Computed values

rhombohedral MnCo (space group No. 166), +2% strain along [11-20], no Poisson relaxation by GGA-PBE -> mean nearest-neighbour (NN) spacing 2.464 angstrom, min. Co–1NN distance 2.464 angstrom, distance from cobalt to the furthest atom in its first coordination sphere 2.501 angstrom
orthorhombic VMoO₅ (space group No. 38) by HSE -> calculated energy gap 0.00 eV; vs measured: VMoO5 (P4/n): optical gap 0.9 eV (direct allowed extrapolation, lower of two edges, photoacoustic spectroscopy)
tetragonal Pd₅InAs (space group No. 123), +2% (001) biaxial strain, out-of-plane dimension fixed by GGA-PBE -> mean nearest-neighbour (NN) spacing 2.654 angstrom, min. As–1NN distance 2.553 angstrom, distance from arsenic to the furthest atom in its first coordination sphere 2.553 angstrom
trigonal Sn₂Si₆CGe₇ (space group No. 156) by PET-OMat-S (machine-learned potential) -> Hill-averaged shear modulus GH 31.11 GPa, Young's modulus E in the Hill approximation 80.83 GPa, elastic stiffness c11 107.2 GPa, elastic stiffness c12 51.09 GPa, elastic stiffness c13 34.24 GPa, elastic stiffness c33 152.7 GPa